Computed values

| compound | symmetry | functional | formation energy from the elements [eV per atom] |
|---|---|---|---|
| TaRuPt$_4$ | F$\bar{4}$3m, #216 | HSE06 | -0.14 |